{"formula": "In2SSe (GaSe structure) bilayer, AbbA BaaB, layers ordered S-In-In-Se then Se-In-In-S going up", "case": "bottom-up stacking notation, uppercase anions", "xc": "rev-vdW-DF2", "remark": "not checked against measurements", "frequency of the shearing vibration between rigid layers [cm-1]": 12.2, "rigid-layer LBM frequency [cm-1]": 25.3}
{"formula": "SiCl4 adsorbed on Ni-terminated δ-Ni2Si(100) (axes b < a < c) precovered with 5.7 CO per nm²", "case": "lateral cell area: 1.05 nm²", "xc": "rev-vdW-DF2", "longest Cl–Si bond in the adsorbed species [Å]": 2.05}